Calculated properties

crystal	symmetry	functional	formation enthalpy [eV per atom]
triclinic ordered NaSn$_{0.5}$Ge$_{0.5}$	P1	r²SCAN	-0.16
Li4CuAlSe4	P21	r²SCAN+rVV10	-1.14